[rev-vdW-DF2] bilayer of α-In2Se3-type Al2Se3 (fourfold side up) on α-In2Se3-type Al2Se3 (fourfold side down) midway between AbBcA BcAaB and AbBcA CaBbC stacking, stacking order: bottom → top, anions: uppercase (remark: not checked against measurements; sensitive to the choice of valence shells): energy relative to AbBcA BcAaB stacking = 20.66 meV per unit cell, interlayer spacing between the facing atomic planes = 3.340 Å